Calculated properties

a free-standing (101) film of 7 cation layers cut from polar orthorhombic (Pca21) HfO2, polar axis c, bare by r²SCAN+rVV10 (remark: not checked against measurements; it may have no barrier to the lower form; only metastable) → relative polar displacement (film center/bulk, along P$_{bulk}$) 56 %, magnitude of the in-plane cation–anion polar displacement at the film center 0.160 Å, polar cation shift u$_{⊥}$ w.r.t. anions (film center, toward the + face) 0.071 Å